MoWGeSi3 (space group #38) (-2.25% strain along [010], no Poisson relaxation) was studied in CHGNet 0.3.0 (machine-learned potential), where its strain energy E_s equals 4.218 meV/atom and its longitudinal stress in uniaxial tension (+) or compression (−) equals -4.931 GPa. LaSi2NbO8 (space group #119) (+2.4% biaxial strain in (100), no Poisson relaxation) was studied in CHGNet 0.3.0+D3(BJ) (machine-learned potential), where its strain energy E_s equals 19.52 meV/atom and its half-trace of the in-plane stress tensor (compression negative) equals 10.23 GPa. Within CHGNet 0.3.0 (machine-learned potential), FeAgK2F6 (space group #225) (+2% strain along [111], no Poisson relaxation) (remark: not the ground state) is found to have a strain energy E_s of 0.866 meV/atom and a longitudinal stress in uniaxial tension (+) or compression (−) of 0.818 GPa. Sb2B3N5 (space group #160) (uniaxially strained by -2% along [0001]) was studied in SevenNet-l3i5 (machine-learned potential), where its strain energy E_s equals 4.398 meV/atom and its longitudinal stress in uniaxial tension (+) or compression (−) equals -6.785 GPa. Within PBE, TaPb2ScO6 (space group #38) (biaxially strained by +1% in the (001) plane) is found to have a strain energy E_s of 2.133 meV/atom and a half-trace of the in-plane stress tensor (compression negative) of 2.365 GPa. A 2D slab of ZrAsBr (in-plane uniaxial ε = -1.2%, ⊥ shortest lattice translation) was studied in LDA, where its strain energy E_s equals 1.065 meV/atom and its 2D uniaxial stress σ (positive in tension) equals -0.667 N/m. SnSiGe2O8 (space group P-1) (-0.5% biaxial strain in the (001) plane) was studied in SevenNet-0 (machine-learned potential), where its strain energy E_s equals 0.567 meV/atom and its half-trace of the in-plane stress tensor (compression negative) equals -1.839 GPa. Within MACE-MPA-0 (machine-learned potential), NiPt2CoSi4 (space group #6) (biaxially strained by -2% in the (010) plane) is found to have a strain energy E_s of 7.092 meV/atom and a half-trace of the in-plane stress tensor (compression negative) of -4.323 GPa.